{"compound": "MgPt6Ag", "space_group": "Fm-3m, no. 225", "method": "r²SCAN", "calculated E_gap [eV]": 0.00}